Computed values

PET-MAD-S 1.6 (machine-learned potential) run on Ge2TeS (space group P4/mmm) finished: mixing enthalpy with respect to Fm-3m GeS and Fm-3m GeTe = 91.66 meV/atom